ωB97X-D3(BJ) run on homogeneous gas reaction in which Ta(CH3)4Cl and Al(CH3)3 swap ligands to yield Ta(CH3)5 and Al(CH3)2Cl finished: new Ta–C bond length in the first product = 2.17 Å, Mayer bond order of the new Ta-C bond in the first product = 1.06, Hirshfeld charge of Ta in the first product = 0.73 e, distance between the newly bonded Al and Cl atoms in the second product = 2.11 Å, Mayer bond order of the new Al-Cl bond in the second product = 1.14, Hirshfeld charge on Al in the second product = 0.58 e